Calculated properties

triclinic Au₂Al₂Se₃S (No. 1)
functional: mBEEF
remark: doubtful: it includes the strain energy of another functional's geometry
mixing energy relative to AuAlS₂ and AuAlSe₂ in the P2/c structure: 8.660 meV/atom